Cu2SnTe3 in Imm2, +1.5% biaxial strain parallel to (010), zero out-of-plane strain
functional: HSE06
remark: doubtful
calculated band gap E_g: 0.2 eV

RuRh8 in I4/mmm, biaxially strained by +2% in the (001) plane
functional: vdW-DF3-opt1
mean density of states in a window of roughly ±0.2 eV centred on E_F: 1.185 states/eV per atom